Simulation summary

ReB2-type ruthenium diboride (space group P6₃/mmc), spin-orbit: if heavy / r2SCAN meta-GGA / electrical resistivity due to phonon scattering at 300 K in the direction of highest conductivity (r²SCAN plus any spin-orbit coupling correction): 16.03 uOhm cm / resistivity anisotropy ρ_max/ρ_min (r2SCAN, with any spin-orbit correction): 5.88 / Ziman resistivity ρe-ph at T = 77 K (r²SCAN plus SOC correction, if any): 3.22 uOhm cm / d ln ρe-ph/dT at T = 300 K (r2SCAN, SOC-corrected where applicable): 0.429 % per K / τ_Drude (300 K, r2SCAN, SOC-corrected where applicable): 10.0 fs / ħω_p (r2SCAN, incl. any SOC correction): 3.70 eV
ZrTi4C5 (space group R-3m) / r2SCAN meta-GGA / electrical resistivity due to phonon scattering at 300 K in the direction of highest conductivity (r²SCAN plus any spin-orbit coupling correction): 16.03 uOhm cm